Simulation summary

S at the Σ9 symmetric tilt GB in fcc Ir with boundary plane (221) and tilt axis [1-10], substituting for Ir, 4.51 solute atoms per nm²; DFT-r2SCAN; shortest S-Ir distance 2.29 Å; shortest S-S distance 2.72 Å; Bader charge of the S solute -0.21 e; expansion normal to the boundary, relative to the clean one 0.02 Å